First-principles data

- cubic SrZrO3 (space group Pm-3m): r2SCAN meta-GGA theoretical largest Eg near the Fermi energy 3.837 eV, theoretical HOMO-LUMO gap 3.837 eV
- orthorhombic CdZnAs4 (space group F222): HSE06@PBE theoretical largest Eg near the Fermi energy 1.006 eV, theoretical HOMO-LUMO gap 1.006 eV